rhombohedral CuGePS(11-20) slab (space group R3m), 3.7 Å thick layer by r²SCAN+rVV10+SOC → valence band maximum below the vacuum level 5.53 eV
orthorhombic Ba2MgBi2(110) slab (space group Cmc2_1), 14.4 Å thick layer by r2SCAN meta-GGA → valence band maximum below the vacuum level 2.84 eV
tetragonal Pb5S4Se(110) slab (space group I4/m), 13.3 Å thick layer by AM05 → valence band maximum below the vacuum level 4.53 eV
In3AsS3 (space group Cm), (010) surface, 6.1 Å film by DFT (PBEsol) → valence band maximum below the vacuum level 5.49 eV
rhombohedral Sr2SbBr(11-20) slab (space group R-3m), 4.7 Å thick layer by DFT (PBEsol) → valence band maximum below the vacuum level 3.86 eV
trigonal SrBeAsH(11-20) slab (space group P3m1), 7.9 Å thick layer by MS-B86bl → valence band maximum below the vacuum level 4.09 eV
orthorhombic Sn2ZnO3 (space group Pmmn), two-dimensional (2D) nanosheet, 2L by optB86b-vdW → valence band maximum below the vacuum level 4.61 eV
orthorhombic KAs(001) slab (space group P2_12_12_1), 17.3 Å thick layer by r2SCAN meta-GGA → valence band maximum below the vacuum level 1.97 eV